1. Sn2PbMg3Se6 [C2/m]: PET-OMat-S (machine-learned potential) cell volume per atom 24.8 Å³/atom
2. monoclinic KLiAg$_{6}$Se$_{4}$ [Cm, no. 8]: GGA-PBEsol mean density of states in a window of roughly ±0.4 eV centred on E$_{F}$ 0.072 states/eV per atom